First-principles data

| Compound | Symmetry | Theory | Debye characteristic temperature from elastic data [K] |
|---|---|---|---|
| NiCuAl2 | P4/mmm | PBEsol | 484.9 |
| Mg2NbIn | #123 | SOGGA11 | 361.7 |
| ZnScGaS3Te | #1 | PBEsol | 183.0 |
| RbLiMg3O4 | #8 | PBEsol | 526.6 |
| RbMgSb | #129 | PBEsol | 195.0 |
| Sn2CSi5 | #111 | HSE06 | 441.3 |
| MgCd2ZnS4 | #160 | HSE03 | 273.7 |
| PbMg4SeTe4 | #139 | PBEsol | 259.9 |
| Rb2ThPbSeS3 | Pm | HSE06 | 210.1 |
| NbCu3 | P4/mmm | PBEsol | 373.8 |
| Rb2AuBi | #63 | PBEsol | 95.16 |
| TiSi3C4 | P-4m2 | GFN1-xTB (tight binding) | 753.9 |
| MgZnSe2 | #31 | PBEsol | 223.1 |
| Ru2GeAl | #123 | HSE06 | 493.0 |
| MoFeCoSi | #216 | BEEF-vdW | 444.1 |
| Tl4SiGe3P4 | #8 | PBEsol | 250.0 |